formula & case & functional & remark & result \\
\hline
In2O3 (Ia-3) with La on 1.56% of the In sites (4.8×10²⁰ cm⁻³) & periodic array of neutral dopants, site beside 6 O, at the undoped r2SCAN lattice, site symmetry 2, no spin-orbit coupling & LAK on r²SCAN geometries & not checked against measurements; another form is close in energy, and other methods may prefer it & conduction-band velocity normalised to the undoped value, after correction for supercell folding, at the energy to which one electron per dopant would fill the band 0.99; unfolded conduction-band spectral weight at the Fermi level expected for one electron per dopant 98 %; La character of the CB (at E$_{F}$ for 1 e⁻ per dopant) 0.2 %; fraction of the conduction band on the replaced host atom prior to doping, at the filling level for one electron per dopant 0.9 % \\
A-La$_{2}$O$_{3}$ & substitutional vanadium on the lanthanum site, charge +1, spin 1/2, about Cs symmetry, nucleus: La with 7 O at 2.36 to 2.64 Å, 4.0 Å from the atom with the most spin, mean of 2 alike & HSE06 & hardly checked against measurements for such a metal; the isotropic part lacks core polarization & principal ¹³⁹La hyperfine coupling of smallest magnitude -0.86 MHz; principal ¹³⁹La hyperfine coupling of second-largest magnitude -0.96 MHz; largest-magnitude principal value of the HFC tensor A(¹³⁹La) -2.06 MHz \\
hydrogen interstitial defect in a-Sn-Zn-O, Sn/Zn = 1/1 & model 3 (155 atoms/cell) & HSE06 + transition-state theory with r²SCAN prefactors & a learned potential made the glass; the activation energy is too high, to judge by measurements on In-Ga-Zn oxides & log10 D (cm²/s) at 100 °C, q = +1 -16.0; log10 D (cm²/s) at 200 °C, q = +1 -13.0; log10 D (cm²/s) at 300 °C, q = +1 -11.2; log10 D (cm²/s) at 400 °C, q = +1 -9.9 \\
amorphous ternary oxide containing indium and gallium in a mole ratio of 3 to 1 & In atom (bonded to 6 O at 2.18 to 2.36 Å), quenched sample no. 8, free of defects & LAK on r²SCAN geometries & such values missed their lab check, which had only other elements; a learned potential made the glass & ¹¹⁵In nuclear quadrupole coupling constant (C_Q) -132 MHz \\
monoclinic HfO$_{2}$ & defect pair of substitutional sulfur on the oxygen site and substitutional calcium on the hafnium site, charge -1, spin 1/2, on the O site with 3 Hf at a mean 2.08 Å, about C1 symmetry, nucleus: O with 2 Hf at 1.97 to 2.03 Å and 1 Ca at 2.22 Å, 3.11 Å from the atom with the most spin & r²SCAN on HSE06 geometries & this charge is never the stable one & nuclear quadrupole coupling constant of ¹⁷O -1.07 MHz; local spin population from Voronoi analysis 0.019 electrons \\
Pca2_1 Hf$_{0.5}$Zr$_{0.5}$O$_{2}$ (010) slab in vacuum (6 cation layers) & polarization along c, alternating Hf/Zr cation planes, 1×2 cell, bare surfaces & r²SCAN+rVV10 & not checked against measurements; it may have no barrier to the lower form; only metastable & average bond length of 2-fold coordinated O at the surface with the higher vacuum level 1.97 Å; average Bader charge of O bonded to 2 cations at the surface with the higher vacuum level -1.23 e; average bond length of 3-fold coordinated O at the surface with the higher vacuum level 2.12 Å; average Bader charge of O bonded to 3 cations at the surface with the higher vacuum level -1.35 e; average bond length of 4-fold coordinated O at the surface with the higher vacuum level 2.24 Å; average Bader charge of O bonded to 4 cations at the surface with the higher vacuum level -1.37 e \\
Si dangling-bond site (neighbours: two C, one O) near the SiO$_{2}$-on-3C-SiC(001) interface & 0.8 Å into the 3C-SiC from interface 1, total charge 0, reaction: Si• + H2O → Si-OH + H & HSE06 & one path at one site in one model; the bonds that change differ from those named; not checked against measurements & initial-state energy on the reaction path, measured from the bare neutral dangling bond and isolated H$_{2}$O -0.08 eV \\
C_i near the a-Al$_{2}$O$_{3}$/a-InGaZn$_{4}$O$_{7}$ interface & 5.7 Å into the amorphous InGaZn4O7 from interface 2, bonded to 3 O at charge +4, bonded to 1 In + 2 O at charge +2 & r²SCAN & one site in one model; shallow levels aren't counted; includes a wider rearrangement of the stack; its depth differs with its charge & lowest-formation-energy charge state across the whole amorphous InGaZn$_{4}$O$_{7}$ band gap 4 e \\